Simulation summary

iPrOH adsorbed on bare Ru(0001), coverage 0.99 per nm², intact
functional: r²SCAN+rVV10
shortest bond from adsorbate O to surface Ru: 2.24 Å
largest change in C-O bond length on adsorption: 0.029 Å
largest change in C-C bond length on adsorption: -0.014 Å
largest change in C-H bond length on adsorption: 0.010 Å